Calculated properties

Ir(111), with a quarter layer of O in fcc hollows (2×2), surface Ir atom (bonded to 9 Ir, and to O of the adsorbate; 1.2 Å below the adsorbate-free surface's top heavy atom) beside intact adsorbed O3, coverage 0.98 per nm² | PBEsol ΔSCF on r²SCAN+rVV10 geometries (remark: at best metastable, as a reacted form is lower) | Ir 4f7/2 XPS peak position on a Fermi-referenced binding-energy scale calibrated with one measured line 60.79 eV | ΔBE(Ir 4f7/2) vs. the substrate peak -0.01 eV